Calculated properties

Formula & System & Theory & Remark & Result \\
\hline
a-SiO$_{2}$ with a surface OH coverage of 4.1 per nm² & reaction O-H* + CoCp(CO)2 → O-Co(CO)2* + CpH (CoCp(CO)2 = dicarbonyl(cyclopentadienyl)cobalt) at a full inhibitor layer of bis(dimethylamino)dimethylsilane (bound by SiMe2(NMe2)2 + H* → SiC4H12N* + C2H7N; 2.1 per nm²), less one molecule per cell,, 1.45 nm² cell, gas at 10 Pa & transition-state theory on HSE06-D3(BJ)//r2SCAN+rVV10 & not checked against measurements; one patch of a glass that a learned potential made; the reference layer relaxed to a lower form; the slab has a lower form; with estimated vibrations & log10 of the rate constant of the reaction from the adsorbed state in s⁻¹ (250 °C) -8.1 \\
hydroxylated monoclinic ZrO2(-111), with 4.5 bridging OH per nm², carrying the product of O-H* + Ru(dmpd)2 → O-Ru(dmpd)* + Hdmpd & H2 adsorbed, 1.33 nm² cell & r2SCAN+rVV10 & includes a rearrangement of the surface; the precursor's own reaction is doubtful & change in the cell's dipole moment on adsorption (positive if its positive end points outward) 0.23 e Å; zero-point correction to the adsorption energy 0.18 eV; harmonic entropy of adsorption (250 °C, 1 bar) -130 J/(mol K) \\
clean (100) surface of TiN & reaction Ru(EtCp)2 → C14H17Ru* + H* (by C-H scission, on the surface's metal atoms; Ru(EtCp)2 = bis(ethylcyclopentadienyl)ruthenium) at a full inhibitor layer of benzaldehyde (bound by benzaldehyde → benzaldehyde*; 2.2 per nm²), 1.78 nm² cell, gas at 10 Pa & transition-state theory on optB88-vdW//r2SCAN+rVV10 & not checked against measurements; assumes that the H is carried off; from a constrained structure, not a true saddle; other bonds change too; with estimated vibrations & log10 of the net rate per site in s⁻¹, ignoring competing reactions (150 °C) -8.9; log10 of the net rate per site in s⁻¹, ignoring competing reactions (250 °C) -7.4; log10 of the net rate per site in s⁻¹, ignoring competing reactions (350 °C) -6.4 \\
clean W(110) & reaction WOCl4 → WOCl3* + Cl* at a full inhibitor layer of butanethiol (bound by BuSH → C4H9S* + ½ H2; 6.1 per nm²), less one molecule per cell,, 1.48 nm² cell & rev-vdW-DF2//r2SCAN+rVV10 & not checked against measurements; a lower path may exist; its electronic state is in doubt; the inhibitors move aside, over an unknown barrier; the reference layer relaxed to a lower form; the top may be a constrained point on the way into the layer & transition-state energy (relative to the separated reactants) -1.29 eV \\
a-HfO$_{2}$ with a surface OH coverage of 6.7 per nm² & reaction Hf(NEtMe)4 → HfC12H32N4(H)* (in which the surface's O-H bond parts, with what it took from the surface in brackets; Hf(NEtMe)4 = tetrakis(ethylmethylamido)hafnium) at a full inhibitor layer of (dimethylamino)trimethylsilane (bound by SiMe3(NMe2) + H* → SiC3H9* + C2H7N; 2.5 per nm²), 1.19 nm² cell, gas at 10 Pa & transition-state theory on rev-vdW-DF2//r2SCAN+rVV10 & not checked against measurements; a product has no bond to the surface, and might desorb; an unconfirmed saddle; one patch of a glass that a learned potential made; with estimated vibrations & log10 of the reverse rate constant in s⁻¹ (250 °C) 12.3 \\
clean Mo(110) & reaction [C8H17O3P]H* + MoO2Cl2 → [C8H17O3P]MoOCl2(OH)* at a full inhibitor layer of octylphosphonic acid (bound by OctPO3H2 → PC8H18O3* + ½ H2; 5.9 per nm²), less one molecule per cell,, 1.54 nm² cell, gas at 10 Pa & transition-state theory on optB88-vdW//r2SCAN+rVV10 & not checked against measurements; an unconfirmed saddle; other bonds change too; the product can fall back, so it assumes a further step that takes 1 s; the reference layer relaxed to a lower form; with estimated vibrations & log10 of the net rate per site in s⁻¹, ignoring competing reactions (250 °C) -10.7; log10 of the net rate per site in s⁻¹, ignoring competing reactions (400 °C) -11.5; log10 of the net rate per site in s⁻¹, ignoring competing reactions (550 °C) -12.0 \\
amorphous TiO2 with 4.1 OH per nm², carrying the product of O-H* + Ru(EtCp)(NC4H4) → O-Ru(EtCp)* + pyrrole & reaction Ru(EtCp)* + H2 → RuH* + EtCpH, 1.46 nm² cell & r2SCAN+rVV10 & not checked against measurements; one patch of a glass that a learned potential made & reaction energy (from the separated reactants to the separated products) 1.85 eV \\
clean Ru(0001) & reaction [C4H9S]* + AlH3(NMe3) → H* + [C4H9S]AlH2(NMe3) (AlH3(NMe3) = trihydrido(trimethylamine)aluminium) at a full inhibitor layer of butanethiol (bound by BuSH → C4H9S* + ½ H2; 5.7 per nm²), 1.57 nm² cell, gas at 10 Pa & transition-state theory on r2SCAN+rVV10 & not checked against measurements; from a constrained structure, not a true saddle; other bonds change too; the top may be a constrained point on the way into the layer; with estimated vibrations & log10 of the net rate per site in s⁻¹, ignoring competing reactions (150 °C) -24.7; log10 of the net rate per site in s⁻¹, ignoring competing reactions (250 °C) -20.0; log10 of the net rate per site in s⁻¹, ignoring competing reactions (350 °C) -16.8 \\
Mo native oxide, modeled as a-MoO$_{3}$ with 4.1 OH/nm² & reaction C4H9S* + H2 → BuSH + H* at a full inhibitor layer of butanethiol (bound by BuSH + OH* → C4H9S* + H2O; 4.1 per nm²), 1.46 nm² cell, gas at 10 Pa & transition-state theory on r2SCAN+rVV10 & this method missed its lab check on layers' densities and losses; a lower path may exist; one patch of a glass that a learned potential made; the loss may only thin the layer & log10 of the net rate per site in s⁻¹, ignoring competing reactions (150 °C) -13.5; log10 of the net rate per site in s⁻¹, ignoring competing reactions (250 °C) -10.4; log10 of the net rate per site in s⁻¹, ignoring competing reactions (350 °C) -8.3; log10 of the net rate per site in s⁻¹, ignoring competing reactions (450 °C) -6.8 \\
clean C54-TiSi$_{2}$(001) & reaction C5H13O2Si* + H2O → C5H14O3Si + H* at a full inhibitor layer of trimethoxy(propyl)silane (bound by Si(nPr)(OMe)3 → SiC5H13O2* + CH3O*; 1.3 per nm²), 1.57 nm² cell, gas at 10 Pa & transition-state theory on r2SCAN+rVV10 & this method missed its lab check on layers' densities and losses; a higher saddle may lie on the way; other bonds change too; the slab has a lower form; with estimated vibrations & log10 of the prefactor of the reaction from the adsorbed state in s⁻¹ (250 °C) 12.9; log10 of the rate constant of the reaction from the adsorbed state in s⁻¹ (250 °C) 4.9 \\
a-Si$_{3}$N$_{4}$ slab terminated by NH$_{2}$ (4.3 nm⁻²) and NH (4.3 nm⁻²) & reaction C4H11O3Si* + H2 → Si(nBu)(OH)3 + H* at a full inhibitor layer of butyltrihydroxysilane (bound by Si(nBu)(OH)3 + NH2* → SiC4H11O3* + NH3; 3.4 per nm²), 1.16 nm² cell, gas at 10 Pa & transition-state theory on rev-vdW-DF2//r2SCAN+rVV10 & r2SCAN+rVV10 missed its lab check on layers' densities and losses; its edge-sharing tetrahedra may be unusually reactive; one patch of a glass that a learned potential made; the slab has a lower form & Arrhenius activation energy of the reaction from the adsorbed state (250 °C) 2.77 eV; log10 of the rate constant of the reaction from the adsorbed state in s⁻¹ (250 °C) -16.0; log10 of the reverse rate constant in s⁻¹ (250 °C) -0.8; Arrhenius activation energy of desorption of the gaseous product (250 °C) 0.98 eV; log10 of the rate constant of desorption of the gaseous product in s⁻¹ (250 °C) 10.9; log10 of the reaction probability per collision (250 °C) -30.0 \\
disordered RuO$_{2}$ on Ru(0001) with an OH density of 3.8 nm⁻² (ruthenium native-oxide model) & reaction C5H7O2* + H2O → Hacac + OH* at a full inhibitor layer of acetylacetone (enol) (bound by Hacac + OH* → C5H7O2* + H2O; 2.5 per nm²), 1.57 nm² cell, gas at 10 Pa & transition-state theory on optB88-vdW//r2SCAN+rVV10 & r2SCAN+rVV10 missed its lab check on layers' densities and losses; a higher saddle may lie on the way; a structure isn't fully relaxed; an unconfirmed saddle; its electronic state is in doubt; one patch of a glass that a learned potential made; the loss may only thin the layer; the saddle covers only an earlier part of the step & log10 of the net rate per site in s⁻¹, ignoring competing reactions (150 °C) -1.7; log10 of the net rate per site in s⁻¹, ignoring competing reactions (250 °C) -0.5; log10 of the net rate per site in s⁻¹, ignoring competing reactions (350 °C) -0.1; log10 of the net rate per site in s⁻¹, ignoring competing reactions (450 °C) 0.1 \\
Si0.5Ge0.5(100), with OH on each dimer's Si and H on its Ge, on alternate sides of the row & reaction O-[C3H9Si]* + MoO2Cl2 → O-MoOCl2(O[C3H9Si])* at a full inhibitor layer of (dimethylamino)trimethylsilane (bound by SiMe3(NMe2) + H* → SiC3H9* + C2H7N; 3.3 per nm²), less one molecule per cell,, 1.22 nm² cell, gas at 10 Pa & transition-state theory on rev-vdW-DF2//r2SCAN+rVV10 & not checked against measurements; one random arrangement of the alloy; with estimated vibrations & log10 of the rate constant of the reaction from the adsorbed state in s⁻¹ (400 °C) 0.6 \\
model of the native oxide film on cobalt, wurtzite CoO(0001) with bridging OH at a surface density of 5.7 nm⁻² & reaction O-[C6H11]* + MoO2Cl2 → O-MoOCl2(O[C6H11])* at a full inhibitor layer of 3-hexyne (bound by hexyne + H* → C6H11*; 2.8 per nm²), 1.40 nm² cell & optB88-vdW//r2SCAN+rVV10 & not checked against measurements; this method nearly closes the oxide's gap & reaction energy (from the separated reactants to the adsorbed products) -0.37 eV \\
a-Al$_{2}$O$_{3}$ with a surface OH coverage of 7.2 per nm² & reaction O-H* + SiH2Cl2 → O-SiH2Cl* + HCl, 1.11 nm² cell, gas at 10 Pa & transition-state theory on rev-vdW-DF2//r2SCAN+rVV10 & this method missed its lab check on sticking probabilities; a lower path may exist; an adduct forms first, over the path's highest saddle; one patch of a glass that a learned potential made; other bonds change too; the saddle covers only part of the step; the slab has a lower form & log10 of the reaction probability per collision (250 °C) -2.7 \\
pristine cubic TaN(100), distorted & reaction Hf(NMe2)4 → Hf(NMe2)3* + NMe2* (Hf(NMe2)4 = tetrakis(dimethylamido)hafnium) at a full inhibitor layer of ethanol (bound by EtOH → C2H5O* + ½ H2; 7.8 per nm²), less one molecule per cell,, 1.54 nm² cell & r2SCAN+rVV10 & not checked against measurements; a structure isn't fully relaxed; from a constrained structure, not a true saddle; the ideal slab's distortion is peculiar to this cell; the inhibitors move aside, over an unknown barrier & transition-state energy (relative to the separated reactants) 3.14 eV; shift of the transition-state energy by the inhibitor (inhibited less uninhibited surface, each at its best site) 6.47 eV \\
Co(0001) at full monolayer H* coverage on fcc sites & reaction Mo(CO)6 → Mo(CO)5* + CO*, 0.84 nm² cell & rev-vdW-DF2//r2SCAN+rVV10 & not checked against measurements & reaction energy (from the separated reactants to the adsorbed products) 0.17 eV \\
NH$_{2}$/NH$_{3}$-terminated AlN(0001) (75%/25% of top-layer Al sites) after N-H* + MoO$_{2}$Br$_{2}$ → N-MoO$_{2}$Br* + HBr & reaction MoO2Br* + H2 → MoHO2* + HBr, 1.00 nm² cell & r2SCAN+rVV10 & not checked against measurements; the adsorbed by-product has given its proton to another atom; the polar slab has an unscreened field; the precursor's own reaction is doubtful & reaction energy (from the separated reactants to the adsorbed products) 1.05 eV; desorption energy of the gaseous product 0.48 eV \\
bare Cu(111) & (cyclopentadienyl)tris(dimethylamido)hafnium adsorbed on a full inhibitor layer of octylphosphonic acid (bound by OctPO3H2 → PC8H18O3* + ½ H2; 5.4 per nm²), 1.48 nm² cell & r2SCAN+rVV10 & not checked against measurements & molecular adsorption energy (negative if bound) -0.57 eV \\
Cu2O(100) with 5.6 bridging OH per nm² (a model of copper's native oxide), carrying the product of O-H* + Mo(NMe2)4 → O-Mo(NMe2)3* + HNMe2 & reaction Mo(NMe2)3* + H2 → MoH(NMe2)2* + HNMe2, 1.43 nm² cell & optB88-vdW//r2SCAN+rVV10 & not checked against measurements; its electronic state is in doubt & activation barrier (from the adsorbed state) 1.10 eV; transition-state energy (relative to the separated reactants) 1.06 eV \\
hydroxylated h-La$_{2}$O$_{3}$(0001) with 10.0 OH nm⁻² & reaction O-H* + Hf(NMe2)4 → O-Hf(NMe2)3* + HNMe2 (Hf(NMe2)4 = tetrakis(dimethylamido)hafnium), 1.20 nm² cell, gas at 10 Pa & transition-state theory on rev-vdW-DF2//r2SCAN+rVV10 & this method missed its lab check on sticking probabilities; a lower path may exist; other bonds change too; the slab has a lower form; the surface has many forms, and lower ones may exist & log10 of the reverse rate constant in s⁻¹ (250 °C) 7.9; log10 of the reaction probability per collision (250 °C) -0.1 \\
amorphous WO$_{3}$ surface bearing 4.1 OH groups per square nanometer, a model of the native oxide on W metal & reaction C6H11* + H2O → C6H12O + H* at a full inhibitor layer of 3-hexyne (bound by hexyne + H* → C6H11*; 2.7 per nm²), 1.46 nm² cell, gas at 10 Pa & transition-state theory on rev-vdW-DF2//r2SCAN+rVV10 & r2SCAN+rVV10 missed its lab check on layers' densities and losses; an approximate top, which may be no true saddle; one patch of a glass that a learned potential made; with estimated vibrations & log10 of the rate constant of the reaction from the adsorbed state in s⁻¹ (250 °C) -7.7 \\
clean Cu(100) surface versus an a-SiO$_{2}$ surface with 4.1 OH groups per nm² & initial uptake of tricarbonyl(trimethylenemethane)ruthenium with no inhibitor, precursor at 10 Pa & transition-state theory on rev-vdW-DF2//r2SCAN+rVV10 (no better than guessing on published processes) & this method missed its lab check on sticking probabilities; first steps on ideal surfaces, not a film's selectivity; one patch of a glass that a learned potential made; the reference surface relaxed to a lower form; the slab has a lower form; this approach missed its lab check on selectivity; uptake on Cu(100) may be too high & log10 of the uptake rate on Cu(100) over that on SiO2 (150 °C) 8.5 \\